First-principles data

Crystal & Space group & System & Method & Cell volume per atom [Å^3/atom] \\
\hline
spinel Ga2O4Zn & Fd-3m, #227 & +1.2% uniaxial strain along [111] & GFN1-xTB (tight binding) & 11.8 \\
IIn2P & R3m, #160 & - & PBE+D3(BJ) & 33.5 \\